Computed values

SrIr2 in Fd-3m, +2% biaxial strain in the (001) plane by DFT-PBEsol → atomic volume 19.0 Å³/atom